DFT results

Compound & Symmetry & Case & Theory & Remark & Result \\
\hline
Ni₄Si₃Ge & Pm & - & LAK & doubtful: the k-mesh, or the interpolation on it, may be too coarse & N(E) within ~0.2 eV of E_F 0.251 states/eV per atom \\
Zn₂Co₃Fe₃C₂ & P4mm & +2% biaxial strain in the (001) plane, other dimensions held & PBEsol & - & N(E) within ~0.2 eV of E_F 0.792 states/eV per atom; spin polarization near the Fermi level -68.25 %; maximum local spin moment 1.530 μ_B; E_strained − E_unstrained 14.51 meV atom⁻¹; average in-plane stress (tensile positive) 10.63 GPa \\
Ag6CrO5 & Cmcm & - & PBE+U & - & unit cell dimension a 11.09 angstrom; cell length b 5.599 angstrom; length of lattice vector c 10.69 angstrom \\
Pb₂ScAsO₆ & Fm-3m & - & HSE06 & - & calculated E_g^dir 4.287 eV \\